{"compound": "tetragonal intermetallic Y5Rh4Zn", "space_group": "P4/mmm", "method": "r2SCAN meta-GGA", "C_abs/V of a small sphere in water (400–700 nm) [μm²/μm³]": 24, "C_abs/V of a small sphere in water (700–1350 nm) [μm²/μm³]": 5.9}
{"compound": "orthorhombic intermetallic Au4In3Ga4", "space_group": "Immm", "method": "r2SCAN meta-GGA", "C_abs/V of a small sphere in water (400–700 nm) [μm²/μm³]": 9.0, "C_abs/V of a small sphere in water (700–1350 nm) [μm²/μm³]": 2.0}
{"compound": "monoclinic intermetallic Nb2Mo8Ga", "space_group": "C2/m", "method": "r2SCAN meta-GGA", "C_abs/V of a small sphere in water (400–700 nm) [μm²/μm³]": 9.4, "C_abs/V of a small sphere in water (700–1350 nm) [μm²/μm³]": 2.9}
{"compound": "monoclinic lanthanum rhodium germanide La3Rh4Ge2", "space_group": "C2/m", "method": "r2SCAN meta-GGA", "C_abs/V of a small sphere in water (400–700 nm) [μm²/μm³]": 14, "C_abs/V of a small sphere in water (700–1350 nm) [μm²/μm³]": 4.4}
{"compound": "tetragonal intermetallic HfTa2Ru3", "space_group": "P4/mmm", "method": "r2SCAN meta-GGA", "C_abs/V of a small sphere in water (400–700 nm) [μm²/μm³]": 7.9, "C_abs/V of a small sphere in water (700–1350 nm) [μm²/μm³]": 7.2}
{"compound": "orthorhombic platinum zirconium silicide Pt2ZrSi", "space_group": "Cmcm", "method": "r2SCAN meta-GGA", "C_abs/V of a small sphere in water (400–700 nm) [μm²/μm³]": 9.8, "C_abs/V of a small sphere in water (700–1350 nm) [μm²/μm³]": 4.1}
{"compound": "tetragonal intermetallic CrCoIr6", "space_group": "P4/mmm", "method": "r2SCAN meta-GGA", "C_abs/V of a small sphere in water (400–700 nm) [μm²/μm³]": 7.5, "C_abs/V of a small sphere in water (700–1350 nm) [μm²/μm³]": 2.7}
{"compound": "tetragonal intermetallic Sr2Pd3AlSn4", "space_group": "P-4m2", "method": "r2SCAN meta-GGA", "C_abs/V of a small sphere in water (400–700 nm) [μm²/μm³]": 24, "C_abs/V of a small sphere in water (700–1350 nm) [μm²/μm³]": 7.1}
{"compound": "HoPtGa", "space_group": "Pnma", "method": "r2SCAN meta-GGA", "C_abs/V of a small sphere in water (400–700 nm) [μm²/μm³]": 21, "C_abs/V of a small sphere in water (700–1350 nm) [μm²/μm³]": 6.4}
{"compound": "tetragonal intermetallic ZrTi2Co", "space_group": "P4/mmm", "method": "r2SCAN meta-GGA", "C_abs/V of a small sphere in water (400–700 nm) [μm²/μm³]": 12, "C_abs/V of a small sphere in water (700–1350 nm) [μm²/μm³]": 4.5}
{"compound": "monoclinic cobalt iron sulfide CoFeS4", "space_group": "P2/m", "method": "r2SCAN meta-GGA", "C_abs/V of a small sphere in water (400–700 nm) [μm²/μm³]": 8.6, "C_abs/V of a small sphere in water (700–1350 nm) [μm²/μm³]": 3.5}
{"compound": "Ti2VIr", "space_group": "P4/mmm", "method": "r2SCAN meta-GGA", "C_abs/V of a small sphere in water (400–700 nm) [μm²/μm³]": 11, "C_abs/V of a small sphere in water (700–1350 nm) [μm²/μm³]": 3.8}
{"compound": "La3PS2", "space_group": "P-3m1", "method": "r2SCAN+rVV10", "C_abs/V of a small sphere in water (400–700 nm) [μm²/μm³]": 13, "C_abs/V of a small sphere in water (700–1350 nm) [μm²/μm³]": 31}
{"compound": "monoclinic AuAs2Te", "space_group": "P2/m", "method": "r2SCAN meta-GGA", "C_abs/V of a small sphere in water (400–700 nm) [μm²/μm³]": 9.1, "C_abs/V of a small sphere in water (700–1350 nm) [μm²/μm³]": 2.3}
{"compound": "Pd4CuSb", "space_group": "C2/m", "method": "r2SCAN meta-GGA", "C_abs/V of a small sphere in water (400–700 nm) [μm²/μm³]": 21, "C_abs/V of a small sphere in water (700–1350 nm) [μm²/μm³]": 4.6}
{"compound": "orthorhombic Ba3SiBr2", "space_group": "Immm", "method": "r2SCAN+rVV10", "C_abs/V of a small sphere in water (400–700 nm) [μm²/μm³]": 18, "C_abs/V of a small sphere in water (700–1350 nm) [μm²/μm³]": 7.2}